Simulation summary

[DFT (r2SCAN)] CaNi₄AsP₂ (P4/mmm): Ni quadrupolar coupling magnitude = 11.9 MHz, highest ν_NQR(Ni) = 6.14 MHz, As-site V_zz = 5.22 ×10²¹ V/m², EFG asymmetry parameter η at the As site = 0.00, As quadrupolar coupling magnitude = 39.2 MHz, highest ν_NQR(As) = 19.6 MHz